Calculated properties

## Ta2IrAl3 [P63/mmc, no. 194], neutral iridium antisite on the aluminum site, 36-atom host supercell
HISS results
DOS within ~0.4 eV of E_F: 0.421 states/eV per atom